Computed values

HSE06 hybrid DFT gives a chromium-on-magnesium substitution in ordered Mg0.75Cd0.25Te in P-43m (ordered alloy) (remark: this method missed its lab check) a highest stable charge of 1 e and a lowest stable charge of -1 e.